When carbon adatom layer on the silicon-terminated NbSi2(10-12) surface (1.53 nm² cell) is calculated with rev-vdW-DF2 (remark: not checked against measurements; the surface itself rearranges; at best metastable in rev-vdW-DF2), the mean formation energy per adsorbate at 5.9 per nm², against CH4(g) and H2(g) is 2.11 eV and the mean formation energy per adsorbate at 8.5 per nm², against CH4(g) and H2(g) is 2.16 eV.
When CH3C* on Ni(111) (0.85 nm² cell) is calculated with RPBE//rev-vdW-DF2 (remark: not checked against measurements), the mean formation energy per adsorbate at 9.4 per nm², against CH4(g) and H2(g) is 2.52 eV and the mean formation energy per adsorbate at 10.6 per nm², against CH4(g) and H2(g) is 2.88 eV.